First-principles data

ordered Hg₀.₅Mg₀.₅S in P3m1, -2% uniaxial strain along [0001] / SevenNet-l3i5 (machine-learned potential) / energy relative to the unstrained cell: 1.848 meV/atom / uniaxial stress, positive in tension: -1.158 GPa
HfSnO4 in Cmmm, -2.25% biaxial strain in the (001) plane / PET-OMat-S (machine-learned potential) / energy relative to the unstrained cell: 13.22 meV/atom / mean in-plane stress, positive in tension: -7.572 GPa
O1 Sn1, 2D slab, -1.5% uniaxial strain along a shortest lattice vector / PET-OMat-S (machine-learned potential) / energy relative to the unstrained cell: -0.028 meV/atom / uniaxial stress, positive in tension: -0.007 N/m
Na2CaSnO4 in C2/m, -0.8% biaxial strain in the (010) plane / PBEsol / energy relative to the unstrained cell: 1.038 meV/atom / mean in-plane stress, positive in tension: -1.455 GPa
ordered Mg₀.₅Cd₀.₅GaAlO₄ in Imm2, +2% uniaxial strain along [100], other dimensions held / r2SCAN / energy relative to the unstrained cell: 3.674 meV/atom / uniaxial stress, positive in tension: 5.892 GPa
Ta2 W1 in Fmmm, -0.75% uniaxial strain along [100] / EAM (force field) / energy relative to the unstrained cell: 0.562 meV/atom / uniaxial stress, positive in tension: -1.396 GPa
Cu in Fm-3m, -3% biaxial strain in the (110) plane / GFN1-xTB (tight binding) / energy relative to the unstrained cell: 4.528 meV/atom / mean in-plane stress, positive in tension: -2.322 GPa
As1 Au1 Ca2 in Fm-3m, +3% biaxial strain in the (110) plane, other dimensions held / PBE / energy relative to the unstrained cell: 14.89 meV/atom / mean in-plane stress, positive in tension: 3.062 GPa